Computed values

| crystal | case | theory | remark | result |
|---|---|---|---|---|
| C on O's site near the interface of amorphous Al2O3 on β-Ga2O3(-201) | 3.4 Å into the β-Ga2O3 from interface 1 | r2SCAN | one site in one model; a metastable level in HSE06; includes a wider rearrangement of the stack; an unsure charge correction; the same calculation in HSE06 missed its lab check | transition level above valence band of β-Ga2O3 (+3/+2) 1.56 eV |
| the gas-phase insertion W(CH3)6 + SiCl2 → W(SiCl2CH3)(CH3)5 | - | PBE0-D3(BJ)//ωB97X-D3(BJ) | the same calculation in ωB97M-V missed its lab check on transition metals' reaction enthalpies | reaction enthalpy at 298 K -244.0 kJ/mol |